Within PBEsol ΔSCF on r2SCAN+rVV10 geometries, a surface Rh atom (bonded to 9 Rh, and to Ru of the adsorbate; level with the adsorbate-free surface's top heavy atom; one of 3 alike) beside reacted RuCp2 (split into C5H5Ru (on Rh) and C5H5 (on Rh)) on clean (111) surface of rhodium (coverage 1.01 × 10¹⁴ cm⁻²) (remark: its lab check passed, but had no case like this; other products may be lower) is found to have an E_B(Rh 3d5/2) (E_F = 0, calibrated to one experimental line) of 307.04 eV and a Rh 3d5/2 CLS relative to the substrate component of -0.17 eV.